Simulation summary

formula  symmetry  case  method  remark  result
Cd4MgS4Se  R3m  +0.8% biaxial strain in the (11-20) plane  r²SCAN  -  lattice parameter c 51.43 angstrom; crystal density 4.400 g/cm3; mean distance to the closest neighbouring atom 2.535 angstrom; shortest Cd–neighbor distance in the first coordination shell 2.547 angstrom; distance from Cd to its farthest first-shell neighbor 2.658 angstrom; strain perpendicular to the (11-20) plane -0.787 %
MgSnTe  F-43m  -  GGA-PBEsol  -  lowest zone-center optical phonon frequency (negative if imaginary) -60.38 1/cm
Pd<sub>2</sub>B  C2/m, #12  -  WC  doubtful: it includes the strain energy of another functional's geometry  ΔE<sub>f</sub> -0.22 eV per atom
TaNb3V6Al2  R3m  -  PET-OMat-S (machine-learned potential)  -  ΔE<sub>f</sub> -0.14 eV per atom